PBEsol+DMFT at 600 K run on spinel cobalt(II) chromite [Fd-3m] finished: magnetic-ion contribution to the states at the poorer edge of that gap = 38 %
GGA-PBE run on double perovskite Ba2MnMoO6 [Fm-3m] finished: calculated density = 6.22 g/cm3, ΔE vs. competing phases = 32 meV per atom, cohesive energy of the solid = 5.62 eV per atom
HSE run on dithulium trisulfide [R-3] (remark: 4f levels left out) finished: calculated smallest direct band-gap energy Eg,dir = 3.59 eV
r2SCAN+rVV10 run on Li2Sr2C6Se3 [P-3m1] finished: calculated density = 3.53 g/cm3, ΔE vs. competing phases = 64 meV per atom, cohesive energy of the solid = 5.73 eV per atom, DOS(EF) = 0.00 per eV per atom
r²SCAN run on MnCrO3 [Im-3] finished: volume = 10 Å^3/atom
HSEsol run on NaCuGa2Te4 [I-4] finished: calculated smallest direct band-gap energy Eg,dir = 1.48 eV, calculated density = 5.13 g/cm3
PBE+U run on Mn2F5 [C2/m] finished: calculated density = 3.09 g/cm3 [expt.: Mn2F5 (phase not stated): density 3.86 g/cm³ (powder, directly measured, not X-ray)]
r2SCAN+rVV10 run on KNa2Cl7 [I4/mmm] finished: formation energy = -1.3 eV per atom